Within DFT-r2SCAN, V_O with 2 N substituting for 2 adjacent O, near the amorphous Al<sub>2</sub>O<sub>3</sub>/amorphous InGaZnO<sub>4</sub> interface (distance from interface 1 into the amorphous InGaZnO<sub>4</sub>: 6.4 Å) (remark: one site in one model; a metastable level in HSE06; the glass itself may hold the carrier; includes a wider rearrangement of the stack; an unsure charge correction; the same calculation in HSE06 missed its lab check) is found to have a +3/+2 trap level above the valence band edge of amorphous InGaZnO<sub>4</sub> of 1.27 eV. Within TASK, V_O with NH added, near the amorphous SiO<sub>2</sub>/amorphous InGaZnO<sub>4</sub> interface (distance from interface 2 into the amorphous InGaZnO<sub>4</sub>: 1.2 Å) (remark: one site in one model; one charge is only metastable; the glass itself may hold the carrier; the passivant doesn't stay bonded at the defect; the same calculation in HSE06 missed its lab check) is found to have a +2/0 trap level above the valence band edge of amorphous InGaZnO<sub>4</sub> of -0.08 eV.